According to hybrid DFT (HSE06), neutral antisite Y on the Sn sublattice (9-fold site) in La$_2$O$_2$Sn$_3$Y$_4$ [No. 139] (33-atom cell, from the pure elements) (remark: doubtful: it includes the strain energy of another functional's geometry) has an E$_f$ of 4.0 eV.
According to hybrid DFT (HSE06), a neutral vacant S site (next to 4 Sc) in CuS$_8$Sc$_4$Y [No. 160] (28-atom cell, from the pure elements) (remark: doubtful: it includes the strain energy of another functional's geometry) has an E$_f$ of 4.8 eV.
According to hybrid DFT (HSE06), a neutral S-on-Ti antisite in TiS2 [I4/m] (36-atom cell, Ti-rich) (remark: doubtful: it includes the strain energy of another functional's geometry) has an E$_f$ of 8.1 eV.
According to hybrid DFT (HSE06), a neutral vacant Hf site (site 2 of 4) in a sheet of ordered HfS$_{1.75}$Se$_{0.25}$ (36-atom cell, from the pure elements) (remark: doubtful: it includes the strain energy of another functional's geometry) has an E$_f$ of 9.2 eV.
According to MACE-MPA-0 (machine-learned potential), a neutral Pt vacancy in MgPtNiAl [F-43m] (32-atom cell, from the pure elements) has an E$_f$ of 2.0 eV.
According to optB88-vdW, a neutral interstitial O atom in As$_2$Ba$_3$P [No. 189] (36-atom cell, from the pure elements) (remark: doubtful: it includes the strain energy of another functional's geometry) has an E$_f$ of -3.5 eV.
At the hybrid DFT (HSE06) level, a neutral vacant Rb site in F$_5$Pd$_2$Rb [No. 74] (32-atom cell, from the pure elements) (remark: doubtful: it includes the strain energy of another functional's geometry) shows an E$_f$ of 4.0 eV.
According to DFT-PBEsol, a neutral interstitial C atom in AlGa$_3$Ni$_3$Pd [No. 146] (32-atom cell, from the pure elements) has an E$_f$ of 2.9 eV.
At the LAK level, a neutral Se-on-Sn antisite (site 1 of 4) in ZrSn4S2Se8 [P3m1] (45-atom cell, from the pure elements) (remark: doubtful: it includes the strain energy of another functional's geometry) shows an E$_f$ of 2.3 eV.
According to BEEF-vdW, a neutral vacant Ir site in Ge$_2$Ir [No. 12] (36-atom cell, Ge-rich) (remark: doubtful: it includes the strain energy of another functional's geometry) has an E$_f$ of 0.9 eV.
According to PET-OMat-S+D3(BJ) (machine-learned potential), neutral antisite Se on the Sn sublattice (next to 6 Se) in ordered HfSnS$_{1.5}$Se$_{2.5}$ [No. 156] (36-atom cell, from the pure elements) has an E$_f$ of 1.5 eV.
At the DFT (r2SCAN) level, a neutral Ta vacancy (next to 8 Ru, 4 Ta and 2 Ti) in TiTaRu2 [Cmmm] (24-atom cell, from the pure elements) shows an E$_f$ of 1.2 eV.
According to hybrid DFT (HSE06), a neutral vacant Ag site (next to 3 Ag, 1 S and 2 Te) in ordered AgTe$_{0.5}$S$_{0.5}$ [No. 7] (32-atom cell, from the pure elements) (remark: doubtful: it includes the strain energy of another functional's geometry) has an E$_f$ of 0.7 eV.
According to SCAN+rVV10, neutral antisite Ti on the Si sublattice in titanium orthosilicate [No. 113] (48-atom cell, from the pure elements) (remark: doubtful: it includes the strain energy of another functional's geometry) has an E$_f$ of -1.4 eV.
According to MACE-MPA-0 (machine-learned potential), neutral antisite Ca on the Au sublattice (next to 10 Au and 2 Ca) in Au$_7$Ca [No. 225] (32-atom cell, Ca-rich) has an E$_f$ of -1.3 eV.
According to hybrid DFT (HSE06), a neutral interstitial Li atom in Hf$_2$MoS$_8$Sn [No. 12] (24-atom cell, from the pure elements) (remark: doubtful: it includes the strain energy of another functional's geometry) has an E$_f$ of -2.4 eV.
According to MS2, a neutral vacant Bi site in BiLaTe [No. 62] (24-atom cell, from the pure elements) (remark: doubtful: it includes the strain energy of another functional's geometry) has an E$_f$ of 1.7 eV.
At the SevenNet-l3i5 (machine-learned potential) level, neutral antisite Co on the Ti sublattice (12-fold site) in Co$_3$NbTi$_2$ [No. 74] (24-atom cell, from the pure elements) shows an E$_f$ of 0.3 eV.
At the r2SCAN+SOC level, a neutral La interstitial in LaHf2Ir2 [I4/mmm] (25-atom cell, from the pure elements) (remark: doubtful: it includes the strain energy of another functional's geometry) shows an E$_f$ of 3.2 eV.
According to hybrid DFT (HSE06), a neutral Ta-on-Mo antisite in Ta2MoSi2C5 [P3m1] (40-atom cell, from the pure elements) (remark: doubtful: it includes the strain energy of another functional's geometry) has an E$_f$ of -1.3 eV.
At the hybrid DFT (HSE06) level, a neutral Ca interstitial in SrCaNI [R3m] (28-atom cell, from the pure elements) (remark: doubtful: it includes the strain energy of another functional's geometry) shows an E$_f$ of 4.7 eV.
At the hybrid DFT (HSE06) level, a neutral vacant As site in As$_2$YbZn$_2$ [No. 164] (30-atom cell, from the pure elements) (remark: doubtful: it includes the strain energy of another functional's geometry) shows an E$_f$ of 3.9 eV.
At the DFT-PBEsol level, a neutral vacant Mo site (next to 6 Mo and 2 Ru) in Mo$_8$Ru [No. 139] (27-atom cell, Ru-rich) shows an E$_f$ of 2.2 eV.
At the hybrid DFT (HSE06) level, a neutral native Y interstitial in La$_2$OY$_2$ [No. 123] (30-atom cell, from the pure elements) (remark: doubtful: it includes the strain energy of another functional's geometry) shows an E$_f$ of 4.2 eV.
At the DFT (LDA) level, a neutral nickel-on-sulfur antisite defect (next to 1 Co, 1 Cu and 2 Ni) in CuCoNiS4 [Imma] (28-atom cell, from the pure elements) (remark: doubtful: it includes the strain energy of another functional's geometry) shows an E$_f$ of 2.6 eV.
According to r2SCAN+D3(BJ)-ATM, a neutral N vacancy (site 1 of 7) in Ga6AlN7 [Cm] (28-atom cell, from the pure elements) has an E$_f$ of 4.3 eV.
According to SevenNet-0 (machine-learned potential), a neutral W interstitial in TaW3S7Se [Cm] (24-atom cell, from the pure elements) (remark: doubtful: it includes the strain energy of another functional's geometry) has an E$_f$ of 1.7 eV.
According to DFT-PBEsol, a neutral vacant Y site (next to 1 Ga and 7 Zn) in GaY$_4$Zn$_3$ [No. 166] (32-atom cell, from the pure elements) has an E$_f$ of 2.4 eV.
At the hybrid DFT (HSE06) level, neutral antisite Au on the Ca sublattice in AuCa$_2$Ga [No. 123] (32-atom cell, from the pure elements) (remark: doubtful: it includes the strain energy of another functional's geometry) shows an E$_f$ of 0.1 eV.
At the MACE-MPA-0 (machine-learned potential) level, neutral antisite Nb on the In sublattice in HfInNb [No. 107] (27-atom cell, from the pure elements) shows an E$_f$ of 0.4 eV.
According to DFT (LDA), a neutral vacant La site (next to 7 Sn) in AlLa$_4$Sn$_3$ [No. 25] (32-atom cell, from the pure elements) (remark: doubtful: it includes the strain energy of another functional's geometry) has an E$_f$ of 3.1 eV.
At the MACE-MPA-0 (machine-learned potential) level, neutral antisite As on the P sublattice (site 3 of 3) in AlAs$_4$Ga$_6$P$_3$ [No. 44] (28-atom cell, from the pure elements) shows an E$_f$ of 0.1 eV.